First-principles data

According to r2SCAN+U, F1 Ni1 in Cmmm has a magnetic moment of 0.00 μB per atom.
According to DFT (r2SCAN), Ga1 Ge1 Pt1 in P4/nmm has a magnetic moment of 0.00 μB per atom.
At the DFT (r2SCAN) level, Ba4 Ge20 Mg3 in Pm-3n shows a magnetic moment of 0.00 μB per atom.
At the DFT (r2SCAN) level, cubic Na<sub>3</sub>PSe<sub>4</sub> in I-43m shows a magnetic moment of 0.00 μB per atom.
According to DFT (PBE), Ti2TcPd in Fm-3m has a magnetic moment of 0.00 μB per atom.
At the hybrid DFT (HSE06) level, Rb2 Se2 Te2 Zn3 in C2 shows a magnetic moment of 0.00 μB per atom.
At the DFT (r2SCAN) level, Be2 Si4 Y3 in P-62m shows a magnetic moment of 0.00 μB per atom.
According to DFT (r2SCAN), CuHf2S4 in Fd-3m has a magnetic moment of 0.00 μB per atom.
According to r2SCAN+rVV10, In3 O4 P1 in P6<sub>3</sub> has a magnetic moment of 0.00 μB per atom.
According to DFT (r2SCAN), VRh2B2 in P31 (remark: the magnetic order is undecided) has a magnetic moment of 0.00 μB per atom.
According to DFT (r2SCAN), BaRh2H7 in Cmmm has a magnetic moment of 0.00 μB per atom.
At the DFT (r2SCAN) level, Br2 Cs1 Ga1 O1 in Pnma shows a magnetic moment of 0.00 μB per atom.
According to r2SCAN+rVV10, As1 Ge1 K1 in P6<sub>3</sub>mc has a magnetic moment of 0.00 μB per atom.
According to DFT (r2SCAN), B1 O4 Pa1 in I4<sub>1</sub>/amd has a magnetic moment of 0.00 μB per atom.
According to DFT (r2SCAN), Cs1 F4 Tl1 in Amm2 has a magnetic moment of 0.00 μB per atom.
At the DFT (r2SCAN) level, elpasolite Cs<sub>2</sub>NaLuF<sub>6</sub> shows a magnetic moment of 0.00 μB per atom.
At the DFT (r2SCAN) level, vaterite CaCO<sub>3</sub> (Ama2 model) shows a magnetic moment of 0.00 μB per atom.
According to DFT (r2SCAN), Ho1 In7 Na1 in P4/mmm (remark: 4f moments left out) has a magnetic moment of 0.00 μB per atom.
At the r2SCAN+rVV10 level, RbB2F7 in P21 shows a magnetic moment of 0.00 μB per atom.
According to hybrid DFT (HSE06), Al1 Cl3 F6 in R-3 has a magnetic moment of 0.00 μB per atom.
According to DFT (PBEsol), Al1 Br4 Li1 in P2<sub>1</sub>/m has a magnetic moment of 0.00 μB per atom.
At the r2SCAN+rVV10 level, Cd1 Mg3 O9 Ta2 in P3 shows a magnetic moment of 0.00 μB per atom.
According to DFT (r2SCAN), Cu1 Dy1 O1 Te1 in P4/nmm (remark: 4f moments left out) has a magnetic moment of 0.00 μB per atom.
At the DFT (r2SCAN) level, La1 Lu5 Rh2 Ru2 in P4mm (remark: the magnetic order is undecided) shows a magnetic moment of 0.04 μB per atom.